Simulation summary

Si-Si oxidation in the SiH2(SiH3)-SiH3 silicon cluster model by H2O2(aq), stepwise oxidative pathway, 1 M etchant, 4 added explicit waters by r²SCAN-D4/SMD//B3LYP-D4 (remark: this method missed its lab check) -> Gibbs free energy barrier at 25 °C (largest rise from the reactants or any preceding minimum) 85.3 kJ/mol, log10 of the pseudo-first-order Eyring rate constant per bond in s⁻¹ at 25 °C and 1 mol/L etchant -2.1
Si-N bond breaking by H2O (HF-assisted, aqueous, Si3N4 cluster model Si(NHSiH3)3-NH2), with 3 extra explicit water molecules and 1 M etchant, via an associative route by LC-ωPBE-D3(BJ)/SMD//B3LYP-D4 (remark: this method missed its lab check; another of the molecules may react from a side branch more easily; ωB97M-V's Si-N barriers are far below those from measured etch rates) -> Gibbs free energy barrier at 25 °C (largest rise from the reactants or any preceding minimum) 46.7 kJ/mol, log10 of the pseudo-first-order Eyring rate constant per bond in s⁻¹ at 25 °C and 1 mol/L etchant 4.6
aqueous OH⁻ attack on the Si-H bond of Si(SiH3)2F-H, a cluster model of silicon, in the presence of N(CH3)4⁺, microsolvated by 3 additional H2O, c(preassociated etchant) = 1 mol/L, competing associative path, not the lowest path found by ωB97M-V/SMD//B3LYP-D4 (remark: this method missed its lab check; rough, as a constrained structure stands in for a saddle) -> Gibbs free energy barrier at 25 °C (largest rise from the reactants or any preceding minimum) 54.3 kJ/mol
HF-mediated Si–O bond scission in the SiGe model cluster SiH2(GeH3)-OH in water, with 3 extra explicit water molecules and 1 M etchant, via an associative route by r²SCAN-D4/SMD//B3LYP-D4 (remark: this method missed its lab check) -> Gibbs free energy barrier at 25 °C (largest rise from the reactants or any preceding minimum) 50.0 kJ/mol, log10 of the pseudo-first-order Eyring rate constant per bond in s⁻¹ at 25 °C and 1 mol/L etchant 4.0
aqueous cleavage of the Si-O bond of Si(C(CH3)3)(CH3)2-OSiH3 (a cluster model of a silylated oxide or low-k film) by HF, 3 additional explicit water molecules, 1 M etchant, direct pathway without adduct formation by ωB97M-V/C-PCM//B3LYP-D4 (remark: this method missed its lab check) -> Gibbs free energy barrier at 25 °C (largest rise from the reactants or any preceding minimum) 132.3 kJ/mol, log10 of the pseudo-first-order Eyring rate constant per bond in s⁻¹ at 25 °C and 1 mol/L etchant -10.4
cleavage of the Si-N bond in Si(NH2)(OH)2-N(SiH3)2 (Si3N4 cluster model) by aqueous HF in the presence of H3PO4, associative mechanism, 3 additional explicit waters, preformed etchant complex at 1 mol/L by ωB97M-V/C-PCM//B3LYP-D4 (remark: this method missed its lab check; probably overstates the barrier, as another protonated group would leave first; ωB97M-V's Si-N barriers are far below those from measured etch rates) -> Gibbs free energy barrier at 25 °C (largest rise from the reactants or any preceding minimum) 28.8 kJ/mol, lg(k/s⁻¹) per bond from Eyring theory at 25 °C and c(preassociated etchant) = 1 mol/L 7.7
Ge–Te oxidation by Br2(aq) in GeTe modeled as the GeH2(OH)-TeGeH3 cluster, alternative path (not the lowest found) via multi-step oxidation, 3 extra explicit waters, 1 M etchant by ωB97M-V/SMD//B3LYP-D4 (remark: this method missed its lab check; rough, as a constrained structure stands in for a saddle) -> Gibbs free energy barrier at 25 °C (largest rise from the reactants or any preceding minimum) 28.0 kJ/mol
Cd–Se oxidation by H2O2(aq) in CdSe modeled as the Cd(OH)(H2O)2-SeH cluster, 3 further explicit waters, etchant at 1 mol/L, a second alternative to the lowest path found, multistep oxidation by ωB97M-V/C-PCM//B3LYP-D4 (remark: this method missed its lab check; the vibrations don't confirm a saddle; probably too high, as this functional overestimates saddles with a long O-O bond; the metal has fewer neighbors than in many solids, so may react far more easily than its film; the metal may hold too few waters; ωB97M-V's barriers on metals are below measured ones) -> Gibbs free energy barrier at 25 °C (largest rise from the reactants or any preceding minimum) 136.4 kJ/mol
H3O⁺-mediated Si–N bond hydrolysis in SiF3–N(CH3)SiH3 (SiCN cluster model) in aqueous solution, 3 additional explicit water molecules, 1 M etchant, associative pathway, not the lowest path found by ωB97M-V/SMD//B3LYP-D4 (remark: this method missed its lab check; rough, as a constrained structure stands in for a saddle; ωB97M-V's Si-N barriers are far below those from measured etch rates) -> Gibbs free energy barrier at 25 °C (largest rise from the reactants or any preceding minimum) 64.6 kJ/mol
breaking by F⁻ in the presence of NH4⁺, in water, of the Si-Si bond of an edge Si(OH)F-Si on a ten-atom silicon cage capped with H (a (100)-face cluster model of silicon), associative mechanism, 3 additional explicit waters, preformed etchant complex at 1 mol/L by ωB97M-V/SMD//B3LYP-D4 (remark: this method missed its lab check) -> Gibbs free energy barrier at 25 °C (largest rise from the reactants or any preceding minimum) 25.1 kJ/mol, lg(k/s⁻¹) per bond from Eyring theory at 25 °C and c(preassociated etchant) = 1 mol/L 8.4
the aqueous cleavage of the In-O bond of In(OH)2(H2O)-OZn(OH)(H2O)2 (a cluster model of an oxide of In, Ga, Zn or Sn, such as IGZO or ITO) by HF, 3 further explicit waters, etchant at 1 mol/L, an alternative to the lowest path found, a path on which the metal first binds the new group by PBE0-D3(BJ)/SMD//B3LYP-D4 (remark: this method missed its lab check; the metal has fewer neighbors than in many solids, so may react far more easily than its film; the metal may hold too few waters; ωB97M-V's barriers on metals are below measured ones; forms with a further bridge, which can be much lower, were left out) -> Gibbs free energy barrier at 25 °C (largest rise from the reactants or any preceding minimum) 30.2 kJ/mol
the aqueous cleavage of the Ge-O bond of GeF3-OSi(OH)3 (a cluster model of a silicate of Ge) by HF with H3O⁺, 3 further explicit waters, etchant at 1 mol/L, its parts already together, an alternative to the lowest path found, associative path by ωB97M-V/SMD//B3LYP-D4 (remark: this method missed its lab check; rough, as a constrained structure stands in for a saddle) -> Gibbs free energy barrier at 25 °C (largest rise from the reactants or any preceding minimum) 40.1 kJ/mol